{"formula": "amorphous oxide with a metal composition of In:Ga:Zn = 5:1:6", "case": "Zn atom (bonded to 4 O; 3.29 Å from the defect) at an O vacancy holding one H (charge +1; as H on metal; the missing O was bonded to 1 In, 1 Ga and 1 Zn; nearest metals Zn at 1.8 Å, Ga at 2.0 Å, In at 2.7 Å, Zn at 3.3 Å and Zn at 3.4 Å)", "xc": "r2SCAN", "remark": "not checked against measurements; a learned potential made the glass; without the cell's charged background, about 0.2 eV higher per unit of positive charge; with the core hole its sign may differ", "initial-state Zn 1s core-level binding energy shift relative to the Zn average in the defect-free film [eV]": 0.47, "Zn 1s binding energy shift in the initial-state approximation, relative to the same atom without the defect [eV]": 0.04}
{"formula": "HCl adsorbed on fluorinated wurtzite ZnO(10-10), with 11.9 F per nm²", "case": "coverage 0.75 per nm², intact", "xc": "RPA@PBEsol//r2SCAN+rVV10", "remark": "not checked against measurements; the surface is metastable, as it has a lower form; at best metastable, as a reacted form is lower in r2SCAN+rVV10", "adsorption energy E_ads (negative = exothermic) [eV]": -0.20}
{"formula": "N_O in amorphous In-Ga-Zn-O (In:Ga:Zn = 5:1:3)", "case": "oxygen position formerly bound to one gallium (1.85 Å) and two zinc atoms (1.94, 1.95 Å)", "xc": "r2SCAN", "remark": "a learned potential made the glass; not checked against measurements, and a related check on crystals missed; one site in one model", "transition level (+/-) above Ev [eV]": 0.59}
{"formula": "bare TiN(100)", "case": "ordered monolayer of the amine C18H39N (R-NH2 → RNH2*, R = octadecyl), 4.48 molecules per nm², 2 per cell", "xc": "BEEF-vdW on rev-vdW-DF2 geometries", "remark": "this kind of calculation missed its lab check; such changes were mostly too negative", "work function shift relative to the uncoated surface [eV]": -1.27}
{"formula": "otherwise H-covered Si(001)-2×1, strained by −3.0% in its plane", "case": "reaction Cl* + H* → HCl(g) (recombinative desorption) at neighbouring atoms of two dimers in one row (Si-Cl and Si-H), 2.22 nm² cell", "xc": "r2SCAN+rVV10", "remark": "a state with two lone dangling bonds may have a lower, spin-polarized form", "zero-point energy correction to the reaction energy to the separated products [eV]": -0.08}
{"formula": "Al(NMe2)3 adsorbed on amorphous Al2O3 with 7.2 OH per nm²", "case": "associative (non-dissociative) adsorption at 0.90 nm⁻²", "xc": "r2SCAN+rVV10", "remark": "one small patch, and a learned potential made the glass; the surface is metastable, as it has a lower form; at best metastable, as a reacted form is lower in r2SCAN+rVV10; a bond of the surface opens", "Q_Bader(adsorbate), net [e]": 0.04, "vacuum level shift ΔE_vac due to adsorption [eV]": -0.31}
{"formula": "InGaZnO4 in the amorphous state", "case": "Zn atom (with a share of the trapped electrons; neighbours O at 1.92, 1.96 and 2.01 Å; nearest metal In at 2.63 Å; 2.15 Å from the defect) at an O vacancy holding one H (charge -1; as H on metal; the missing O was bonded to 2 In and 1 Zn; nearest metals In at 1.9 Å, Zn at 2.2 Å, In at 2.2 Å, Ga at 3.3 Å and Ga at 3.6 Å)", "xc": "LAK on r2SCAN geometries", "remark": "such values missed their lab check; a learned potential made the glass; it may ionize in a larger cell; metals trap two of the electrons, and in HSE06 such forms are almost never as stable as charge +1; includes a lasting rearrangement of the glass", "C_Q (e²qQ/h) of ⁶⁷Zn [MHz]": -16.2, "asymmetry parameter η of the electric field gradient tensor": 0.60}
{"formula": "an N vacancy near the interface of pseudomorphic Al0.25Ga0.75N on GaN(0001)", "case": "6.1 Å into the Al0.25Ga0.75N from interface 1, the Ga face, (0001), of GaN against Al0.25Ga0.75N, at a site bonded to 1 Al + 3 Ga", "xc": "HSE06", "remark": "one site in one model", "integrated spin density in charge state -1 [Bohr magnetons]": 0.00, "shortest Ga-Ga distance across the vacancy in charge state -1 [Å]": 2.69}
{"formula": "the gas-phase dissociation SeCl(OMe)⁺ → Se(OMe) + Cl⁺", "xc": "ωB97M-V//ωB97X-D3(BJ)", "remark": "not checked against measurements", "dissociation energy (T = 0 K) [eV]": 6.94}
{"formula": "cubic copper", "sg": "No. 225", "case": "Al_Cu at the unstable stacking fault along the 1/6[11-2] slip path on (111)", "xc": "PBEsol on r2SCAN geometries", "remark": "not checked against measurements", "segregation energy at the site closest to the fault plane (negative = bound) [eV]": -0.042}
{"formula": "perovskite BaZrO3", "case": "(001) film at -3% biaxial strain, space group I4/mcm, pseudocubic axes a ≤ b", "xc": "PBEsol", "remark": "not checked against measurements", "a-axis lattice constant [Å]": 4.053, "cell parameter along the b axis [Å]": 4.053, "c lattice parameter [Å]": 4.271, "V/f.u. [Å^3]": 70.14, "average bond angle at the anions bridging octahedra [°]": 167.3}
{"formula": "O dangling bond (backed by one Hf) with added H near the interface of amorphous HfO2 on monolayer WSe2", "case": "in the amorphous HfO2, 1.3 Å away from interface 1", "xc": "r2SCAN+rVV10", "remark": "one site in one model; a lower structure may be missing; not checked against measurements", "passivation reaction energy (negative if exothermic) exchanging atoms with H2 molecules (Fermi level at mid-gap of monolayer WSe2) [eV]": -2.02}